β-Ga2O3 in C2/m, interstitial O, charge -2, Cs symmetry by r²SCAN -> ⟨d(O–Ga)⟩ (defect O, 3 neighbors, 80-site cell, 1 k-point) 2.033 Å, total spin magnetic moment 0 Bohr magnetons
gallium(III) phosphide, O–Zn defect pair (OP–ZnGa), 0 charge state, C_3v configuration by PBEsol at r2SCAN's lattice -> ⟨d(O–Ga)⟩ (defect O, 3 neighbors, 64-site cell, 1 k-point) 2.019 Å
gallium(III) nitride, O–vacancy defect pair (ON–VGa), defect charge -2, Cs point symmetry by HSE06 at r2SCAN's lattice -> mean O–Ga distance (defect O to 3 Ga neighbours) 1.901 Å